Simulation summary

## m-ZrO2 (001) slab in vacuum (P21/c, 6 cation layers), 2×1 lateral cell (54 Å²), no adsorbates, 2 substitutional Sc at Zr sites and 1 V_O, dopants in the subsurface cation layer
r²SCAN+rVV10 results
remark: not checked against measurements; includes a move of the O vacancy to the surface
E_sol, Sc from bixbyite Sc2O3, monoclinic ZrO2 given off: 0.361 eV per Sc
doping-induced change in the vacuum level difference (dopant-side surface minus opposite surface): -1.35 eV